DFT results

Formula & Case & Theory & Remark & Electron affinity [eV] \\
\hline
O2Pt & free-standing 2D crystal & PBE+D3(BJ) & - & 5.3 \\
InTe & free-standing 2D crystal, untwisted bilayer, Te facing a hollow of the other layer & r2SCAN meta-GGA & doubtful & 3.9 \\
MoTe2 & free-standing 2D crystal & r2SCAN+rVV10 & - & 3.9 \\
InGaS2 & sheet, two layers, turned 180°, S over In & HSE06@PBE & doubtful & 4.6 \\
SeTeW & free-standing 2D crystal, double layer, 180° relative rotation, Te facing a hollow of the other layer & r2SCAN+rVV10 & doubtful & 4.6 \\
S2W & free-standing 2D crystal, double layer, interlayer rotation 180°, S at the W top site & optB88-vdW & - & 4.1 \\
S2Sn & free-standing 2D crystal, bilayer, 180° twist, S on top of S & revPBE+D3 & - & 5.2 \\